Simulation summary

crystal; theory; remark; thermochemical threshold at 0 K [eV]
the gas-phase dissociative ionization e⁻ + Al(vinyl)3 → Al(vinyl)2 + C2H3⁺ + 2 e⁻; ωB97M-V//ωB97X-D3(BJ); not checked against measurements; 12.50